rev-vdW-DF2 gives monoclinic Br4LiTl [#12] a cell volume per atom of 28.3 Å3/atom.

r²SCAN+rVV10 gives SnPbO2 [Pm] (3 + 3 superlattice) (remark: doubtful) an average electron effective mass of 0.35 m_0.